Computed values

Calculations on Cs4PtAs2 (R-3m) with r2SCAN+rVV10 yield a Pt-projected spin moment magnitude from a calculation with spin-orbit coupling of 0.47 Bohr magnetons and an As-projected spin moment magnitude from a calculation with spin-orbit coupling of 0.18 Bohr magnetons. With DFT (r2SCAN), we obtain for AgPt₃ (P4/mmm) a Pt-projected spin moment magnitude from a calculation with spin-orbit coupling of 0.00 Bohr magnetons. Calculations on V₂UTl₂S₆ (C2/m) with DFT (r2SCAN) yield a U-projected spin moment magnitude from a calculation with spin-orbit coupling of 1.49 Bohr magnetons, a V-projected spin moment magnitude from a calculation with spin-orbit coupling of 1.91 Bohr magnetons and a net spin moment with SOC of 5.91 μB per formula unit. Calculations on K2AgYbCl6 (R-3m) with r2SCAN+rVV10 yield an Yb-projected spin moment magnitude from a calculation with spin-orbit coupling of 0.70 Bohr magnetons. With DFT (r2SCAN), we obtain for YbPuGe2O7 (C2) an Yb-projected spin moment magnitude from a calculation with spin-orbit coupling of 0.57 Bohr magnetons and a Pu-projected spin moment magnitude from a calculation with spin-orbit coupling of 3.95 Bohr magnetons. With DFT (r2SCAN), we obtain for NpYCa₂O₆ (R3) a Np-projected spin moment magnitude from a calculation with spin-orbit coupling of 1.69 Bohr magnetons and a net spin moment with SOC of 1.88 μB per formula unit. With r2SCAN+U+rVV10, we obtain for PuCoBr₆ (C2/m) a Co-projected spin moment magnitude from a calculation with spin-orbit coupling of 2.65 Bohr magnetons and a Pu-projected spin moment magnitude from a calculation with spin-orbit coupling of 3.82 Bohr magnetons. With DFT (r2SCAN), we obtain for PbCuPuS3 (P21/m) a Pu-projected spin moment magnitude from a calculation with spin-orbit coupling of 4.54 Bohr magnetons and a net spin moment with SOC of 4.84 μB per formula unit. Calculations on PuCr₂Tl₃Se₆ (C2/m) with r2SCAN+rVV10 yield a Cr-projected spin moment magnitude from a calculation with spin-orbit coupling of 3.05 Bohr magnetons, a Pu-projected spin moment magnitude from a calculation with spin-orbit coupling of 4.52 Bohr magnetons and a net spin moment with SOC of 10.85 μB per formula unit. Calculations on Fe₂TaSc (P4/mmm) with DFT (r2SCAN) yield a Fe-projected spin moment magnitude from a calculation with spin-orbit coupling of 0.78 Bohr magnetons. Calculations on ReTlLiCl₆ (P-31c) with r2SCAN+rVV10 yield a Re-projected spin moment magnitude from a calculation with spin-orbit coupling of 1.77 Bohr magnetons. With DFT (r2SCAN), we obtain for FeMo₃Ta₆ (P2₁/m) a Fe-projected spin moment magnitude from a calculation with spin-orbit coupling of 1.80 Bohr magnetons. With DFT (r2SCAN), we obtain for Pt₃Pd₃Cr₂ (Pmmm) a Cr-projected spin moment magnitude from a calculation with spin-orbit coupling of 3.33 Bohr magnetons. With r2SCAN+rVV10, we obtain for Na2PuSnTe4 (P2/m) a Pu-projected spin moment magnitude from a calculation with spin-orbit coupling of 4.62 Bohr magnetons and a net spin moment with SOC of 0.02 μB per formula unit. With DFT (r2SCAN), we obtain for BaSr2CaPt (P4/mmm) a Ba-projected spin moment magnitude from a calculation with spin-orbit coupling of 0.20 Bohr magnetons and a net spin moment with SOC of 0.77 μB per formula unit. With DFT (r2SCAN), we obtain for HfCrAgSe₄ (Imma) a Cr-projected spin moment magnitude from a calculation with spin-orbit coupling of 2.97 Bohr magnetons.